Computed values

SOGGA predicts that a substitutional F impurity at the O site (site 1 of 3) in lithium hypomanganate (space group Pmn2_1, no. 31) (6.25% F doping) has a total spin moment per cell of 8.997 μB and a largest local magnetic moment (spin contribution) of 2.553 μB.